DFT results

[HSE06 hybrid DFT] N_P in free-standing monolayer phosphorene: most stable charge with Fermi level in mid gap = 0.00 e, only stable charge = 0.00 e
[HSE06 on r2SCAN geometries] additional Ga atom in organosilicate glass (SiCOH) with a 25% fraction of CH2 bridging groups, q = +1 e, averaged over the simulation cells (remark: not checked against measurements; the glass is a bond-switching model): barrier to migrate 10 Å from its lowest site = 0.75 eV
[DFT (PBEsol)] antimony-doped tetragonal HfO2 (space group P42/nmc) with Sb on 18.8% of its cation sites and compensating vacancies on 4.69% of its O sites, cell and ions relaxed to zero stress, single Hf26Sb6O61 SQS cell (remark: the same calculation in r2SCAN+rVV10 missed its lab check; the tetragonal cell is distorted, and is tetragonal only on average): mean static permittivity (at fixed strain) = 30.5, lowest principal static permittivity (at fixed strain) = 24.7, middle principal static permittivity (at fixed strain) = 32.4, highest principal static permittivity (at fixed strain) = 34.4
[RPBE + harmonic transition-state theory on rescaled rev-vdW-DF2 geometries and vibrations] outward diffusion of H at the Al-terminated Al3Ti(110) surface, 1.4 H atoms/nm², from its most stable site 2.15 to 4.3 Å deep to that up to 2.15 Å deep, no tunneling (remark: not checked against measurements): log10 of the rate constant in s⁻¹ (200 °C) = 10.7, log10 of the rate constant in s⁻¹ (300 °C) = 11.1, log10 of the rate constant in s⁻¹ (400 °C) = 11.4
[PBE0-D3(BJ)//ωB97X-D3(BJ)] gas-phase ion-pair dissociation e⁻ + SnHCl3 → SnHCl2⁺ + Cl⁻ + e⁻ (remark: not checked against measurements): thermochemical threshold energy at 0 K = 8.40 eV
[ωB97M-V//ωB97X-D3(BJ)] gas-phase dissociation GaMe(OH2)⁻ (in loosely held pieces) → Ga(OH2)⁻ (as loosely held pieces) + CH3 (remark: not checked against measurements; more diffuse functions might bind the anion more; the ion is at best metastable; a dipole-bound anion wouldn't show in this basis): dissociation energy at 0 K = 2.31 eV
[rev-vdW-DF2] the reaction Ta(NH3)Cp(CO)2* → Ta(NH3)Cp(CO)* + CO* on N-terminated ε-TaN(10-11) (remark: this method missed its lab check; a bond is so stretched that an adsorbate may be little more than its pieces; a pose with a barely broken bond is lower; the barrier may be far too high, as the path may not begin at the reactant's lowest pose; an earlier saddle may be higher): activation barrier from the adsorbed reactant = 0.32 eV
[DD-r2SCAN] α-Al2O3 (space group R-3c), interstitial Au, net spin 0 μB at charge +1 and 1 μB at charge 0, in a metastable form at charge +1 (remark: one charge is never the lowest (negative U)): mass-weighted displacement ΔQ between the charge states (+1/0) = 3.80 amu^½ Å, largest displacement of an atom between the charge states (+1/0) = 0.23 Å
[r2SCAN+rVV10] BaTiO3 in the hexagonal 4H structure, SG P21, stress = 0 (remark: not checked against measurements; the 4H hexagonal cell's phonons weren't tested): mean bond length of Ba = 2.901 Å, effective coordination number of Ba = 11.8, mean bond length of Ti = 1.951 Å, effective coordination number of Ti = 5.6
[HSE06-D3(BJ)//r2SCAN+rVV10] clean germanium (001) surface with a 2×1 reconstruction, reaction SiH2Cl2(g) → SiHCl2* + H* (dissociative adsorption; SiHCl2 goes to the Sn atom and H to the Ge atom) at neighbouring atoms of two dimers in one row (bare Ge and bare Sn), surface supercell of 2.56 nm² (remark: not checked against measurements): adsorption energy before reaction (negative if bound) = -0.56 eV, reaction energy (from the separated reactants to the product) = -1.14 eV
[DFT-LDA] rutile TiO2–GeO2 with (101) superlattice ordering, 2/1 periodicity in cation planes, lattice fixed at its zero-stress parameters, space group P21/c, directions as in ideal rutile, single domain at T = 0 K (remark: the same calculation in r2SCAN+rVV10 missed its lab check; undoped rutile TiO2 comes out much too soft): mean static permittivity = 39.0, static permittivity normal to the layers = 34.7, static permittivity along a = 35.3, static permittivity along b = 45.6, static permittivity along c = 36.0
[rev-vdW-DF2] reaction Ni(Me-amd)2(g) + 2 SiH3N(CH3)2(g) → NiSi2(s) + 2 HMe-amd(g) + 2 CH3NCH2(g) + 3 H2(g), HMe-amd: N,N'-dimethylacetamidine, Me-amd: N,N'-dimethylacetamidinate (remark: this method missed its lab check, putting depositions too far uphill): electronic reaction energy = 0.19 eV, reaction free energy with each gas at 1 bar (200 °C) = -2.47 eV, reaction free energy with each gas at 1 bar (300 °C) = -2.97 eV, reaction free energy with each gas at 1 bar (400 °C) = -3.47 eV